compound; symmetry; theory; mean distance from K to its 8 nearest neighbours [Å]
KAgCl3; C2/c; DFT (r2SCAN); 3.282